Simulation summary

Q: What does PBE0-D3(BJ) give for the gas-phase reaction Nb(iBu)Cl4 → NbCl4 + iBu?
A: The Nb-C distance to the leaving ligand in the reactant is 2.146 Å, the total Wiberg-Mayer bond order to the leaving ligand is 0.88, the relaxed force constant of the bond that breaks is 184 N/m, the Bader charge on the leaving ligand in the reactant is -0.21 e and the electronic dissociation energy to unrelaxed fragments is 268 kJ/mol.

Q: What does PBE0-D3(BJ) give for the gas-phase reaction NbMeCl4 → NbCl4 + Me?
A: The Nb-C distance to the leaving ligand in the reactant is 2.145 Å, the total Wiberg-Mayer bond order to the leaving ligand is 0.94, the relaxed force constant of the bond that breaks is 185 N/m, the Bader charge on the leaving ligand in the reactant is -0.28 e and the electronic dissociation energy to unrelaxed fragments is 274 kJ/mol.